Simulation summary

When B substituting for Mg (B(Mg)) in MgO (μ_tot(q = 0) = 1 μB, μ_tot(q = -1) = 0 μB) is calculated with HISS, the ΔQ in the one-dimensional configuration coordinate diagram (0/-1) is 4.16 amu^½ Å and the maximum atomic displacement between charge states 0 and -1 is 0.64 Å.
When Pt substituting for In (Pt(In)) in InP (μ_tot(q = +1) = 2 μB, μ_tot(q = 0) = 3 μB) is calculated with hybrid DFT (HSE06) (remark: the spin is unsure), the ΔQ in the one-dimensional configuration coordinate diagram (+1/0) is 2.29 amu^½ Å and the maximum atomic displacement between charge states +1 and 0 is 0.10 Å.